{"compound": "wurtzite AlN", "system": "complex formed by a Zr dopant on an Al site and a Hf dopant on an Al site, charge 0, spin 1, about Cs symmetry, nucleus: N with 3 Al at 1.89 to 1.90 Å, 1 Hf at 2.10 Å and 1 Zr at 2.79 Å, 2.79 Å from the atom with the most spin", "method": "PBEsol on HSE06 geometries", "remark": "the ground state is unsure", "¹⁴N Fermi contact hyperfine constant [MHz]": -0.12, "¹⁴N anisotropic hyperfine constant b (A∥ = a + 2b) [MHz]": -0.57, "¹⁴N nuclear quadrupole coupling constant [MHz]": -1.08, "N↑ − N↓ in the atom's Voronoi cell [electrons]": 0.082}